Computed values

reaction Cu(cod)* → Cu* + cod* on Al-terminated θ-CuAl2(001), cod: 1,5-cyclooctadiene / harmonic transition-state theory on rev-vdW-DF2 (remark: this method missed its lab check on barriers; the saddle has no imaginary mode on a rigid slab; the surface itself rearranges) / log10 of the forward rate constant in s⁻¹ (200 °C): 6.0 / log10 of the forward rate constant in s⁻¹ (300 °C): 7.2 / log10 of the forward rate constant in s⁻¹ (400 °C): 8.1
reaction Al(C2H5)* → Al* + C2H5* on Al-terminated Al3Ta(110) / harmonic transition-state theory on RPBE//rev-vdW-DF2 / log10 of the forward rate constant in s⁻¹ (200 °C): 6.4 / log10 of the forward rate constant in s⁻¹ (300 °C): 7.4 / log10 of the forward rate constant in s⁻¹ (400 °C): 8.2 / log10 of the backward rate constant in s⁻¹ (300 °C, per site at unit coverages): 6.7
SiN* dissociation to N* and Si* on the Rh(111) surface / harmonic transition-state theory on rev-vdW-DF2 (remark: this method missed its lab check on barriers) / log10 of the forward rate constant in s⁻¹ (200 °C): 9.5 / log10 of the forward rate constant in s⁻¹ (300 °C): 10.0 / log10 of the forward rate constant in s⁻¹ (400 °C): 10.4 / log10 of the backward rate constant in s⁻¹ (300 °C, per site at unit coverages): 5.9
the reaction MoCp(CO)* → Mo(Cp)* + CO* on Mo(110) / harmonic transition-state theory on rev-vdW-DF2 (remark: this method missed its lab check on barriers; close to its periodic image, so may depend on the cell's size) / log10 of the forward rate constant in s⁻¹ (200 °C): 1.7 / log10 of the forward rate constant in s⁻¹ (300 °C): 3.9 / log10 of the forward rate constant in s⁻¹ (400 °C): 5.5
dissociation of adsorbed SiCl$_{2}$ into adsorbed SiCl and Cl on Ru(0001) / harmonic transition-state theory on optB88-vdW//rev-vdW-DF2 (remark: the same calculation in rev-vdW-DF2 missed its lab check on barriers) / log10 of the forward rate constant in s⁻¹ (200 °C): 11.6 / log10 of the forward rate constant in s⁻¹ (300 °C): 11.8 / log10 of the forward rate constant in s⁻¹ (400 °C): 11.9 / log10 of the backward rate constant in s⁻¹ (300 °C, per site at unit coverages): 5.3 / log10 of the reaction probability per collision from the gas (300 °C): 0.0
NH$_{3}$* → NH$_{2}$* + H* on C49 TiSi$_{2}$(021) (Si-terminated, a < c < b setting) / harmonic transition-state theory on optB88-vdW//rev-vdW-DF2 (remark: the same calculation in rev-vdW-DF2 missed its lab check on barriers) / log10 of the forward rate constant in s⁻¹ (200 °C): 7.5 / log10 of the forward rate constant in s⁻¹ (300 °C): 8.4 / log10 of the forward rate constant in s⁻¹ (400 °C): 9.0 / log10 of the backward rate constant in s⁻¹ (300 °C, per site at unit coverages): -1.4 / log10 of the reaction probability per collision from the gas (300 °C): -1.9
the reaction Ti(NH2)F* → Ti(NH)F* + H* on N/Ti-terminated TiN(100) / harmonic transition-state theory on RPBE//rev-vdW-DF2 (remark: the barrier may be too low, as DFT didn't follow the whole path) / log10 of the forward rate constant in s⁻¹ (200 °C): 5.1 / log10 of the forward rate constant in s⁻¹ (300 °C): 6.4 / log10 of the forward rate constant in s⁻¹ (400 °C): 7.4 / log10 of the backward rate constant in s⁻¹ (300 °C, per site at unit coverages): 10.8
dissociation of adsorbed O$_{3}$ into adsorbed O$_{2}$ and O on Ir(111) / harmonic transition-state theory on r2SCAN+rVV10//rev-vdW-DF2 (remark: the same calculation in rev-vdW-DF2 missed its lab check on barriers; it probably has a faster way to split; no saddle, as the path falls straight to the products) / log10 of the forward rate constant in s⁻¹ (200 °C): 12.9 / log10 of the forward rate constant in s⁻¹ (300 °C): 12.8 / log10 of the forward rate constant in s⁻¹ (400 °C): 12.8 / log10 of the backward rate constant in s⁻¹ (300 °C, per site at unit coverages): -6.7 / log10 of the reaction probability per collision from the gas (300 °C): 0.0
SiH$_{2}$I(a) → SiH$_{2}$(a) + I(a) on CoSi(100)-Co/Si / harmonic transition-state theory on rev-vdW-DF2 (remark: this method missed its lab check on barriers; the saddle has no imaginary mode on a rigid slab) / log10 of the forward rate constant in s⁻¹ (200 °C): 11.0 / log10 of the forward rate constant in s⁻¹ (300 °C): 11.2 / log10 of the forward rate constant in s⁻¹ (400 °C): 11.4 / log10 of the backward rate constant in s⁻¹ (300 °C, per site at unit coverages): 12.8
conversion of NH$_{3}$* and Cl* into NH$_{2}$* and HCl* over the silicon-terminated (10$\bar{1}$1) facet of hexagonal MoSi$_{2}$ / harmonic transition-state theory on rev-vdW-DF2 (remark: this method missed its lab check on barriers; the barrier may be too low, as DFT didn't follow the whole path) / log10 of the forward rate constant in s⁻¹ (200 °C, per site at unit coverages): -0.5 / log10 of the forward rate constant in s⁻¹ (300 °C, per site at unit coverages): 1.9 / log10 of the forward rate constant in s⁻¹ (400 °C, per site at unit coverages): 3.6 / log10 of the backward rate constant in s⁻¹ (300 °C, per site at unit coverages): 6.4
the reaction COOH* → CO* + OH* on Al-terminated γ-TiAl(110) / harmonic transition-state theory on optB88-vdW//rev-vdW-DF2 (remark: the same calculation in rev-vdW-DF2 missed its lab check on barriers) / log10 of the forward rate constant in s⁻¹ (200 °C): 13.0 / log10 of the forward rate constant in s⁻¹ (300 °C): 13.0 / log10 of the forward rate constant in s⁻¹ (400 °C): 13.0 / log10 of the backward rate constant in s⁻¹ (300 °C, per site at unit coverages): -0.4
cleavage of hydrogen from surface-bound SiHBr, with SiBr and H both staying adsorbed, on Mo$_{3}$Si(110) terminated by silicon / harmonic transition-state theory on optB88-vdW//rev-vdW-DF2 (remark: the same calculation in rev-vdW-DF2 missed its lab check on barriers) / log10 of the forward rate constant in s⁻¹ (200 °C): 10.4 / log10 of the forward rate constant in s⁻¹ (300 °C): 10.9 / log10 of the forward rate constant in s⁻¹ (400 °C): 11.3
the reaction C2H5* → C2H4* + H* on Al-terminated RuAl(100) precovered with 9.3 Al per nm², 1.07 nm² cell / harmonic transition-state theory on optB88-vdW//rev-vdW-DF2 (remark: the same calculation in rev-vdW-DF2 missed its lab check on clean surfaces' barriers) / log10 of the forward rate constant in s⁻¹ (200 °C): -3.4 / log10 of the forward rate constant in s⁻¹ (300 °C): -0.7 / log10 of the forward rate constant in s⁻¹ (400 °C): 1.2 / log10 of the backward rate constant in s⁻¹ (300 °C, per site at unit coverages): 3.0
decomposition of adsorbed Ta(NH$_{3}$)F$_{5}$ to adsorbed Ta(NH$_{3}$)F$_{4}$ and adsorbed F on the nitrogen-terminated (10$\bar{1}$1) face of ε-TaN / harmonic transition-state theory on r2SCAN+rVV10//rev-vdW-DF2 (remark: the same calculation in rev-vdW-DF2 missed its lab check on barriers) / log10 of the forward rate constant in s⁻¹ (200 °C): 9.5 / log10 of the forward rate constant in s⁻¹ (300 °C): 10.1 / log10 of the forward rate constant in s⁻¹ (400 °C): 10.5 / log10 of the backward rate constant in s⁻¹ (300 °C, per site at unit coverages): 0.5
H$_{2}$O* + O* → 2 OH* on the Si-terminated NiSi$_{2}$(111) surface / harmonic transition-state theory on r2SCAN+rVV10//rev-vdW-DF2 (remark: the same calculation in rev-vdW-DF2 missed its lab check on barriers) / log10 of the forward rate constant in s⁻¹ (200 °C, per site at unit coverages): 12.0 / log10 of the forward rate constant in s⁻¹ (300 °C, per site at unit coverages): 12.1 / log10 of the forward rate constant in s⁻¹ (400 °C, per site at unit coverages): 12.1 / log10 of the backward rate constant in s⁻¹ (300 °C, per site at unit coverages): -7.2
the reaction Al(CH3CH(CH2)CH3)2* + CoCl2* → Al(CH3CH(CH2)CH3)2Cl* + CoCl* on Al/Co-terminated CoAl(110) / harmonic transition-state theory on rev-vdW-DF2 (remark: this method missed its lab check on barriers; the program warned about an electronic state; the barrier may be too low, as DFT didn't follow the whole path) / log10 of the forward rate constant in s⁻¹ (200 °C, per site at unit coverages): 8.4 / log10 of the forward rate constant in s⁻¹ (300 °C, per site at unit coverages): 9.2 / log10 of the forward rate constant in s⁻¹ (400 °C, per site at unit coverages): 9.7 / log10 of the backward rate constant in s⁻¹ (300 °C, per site at unit coverages): 6.6
dissociation of adsorbed W(CH$_{3}$)$_{2}$ into adsorbed W(CH$_{2}$)(CH$_{3}$) and H on W(110) / harmonic transition-state theory on RPBE//rev-vdW-DF2 / log10 of the forward rate constant in s⁻¹ (200 °C): 9.6 / log10 of the forward rate constant in s⁻¹ (300 °C): 10.2 / log10 of the forward rate constant in s⁻¹ (400 °C): 10.7 / log10 of the backward rate constant in s⁻¹ (300 °C, per site at unit coverages): 9.0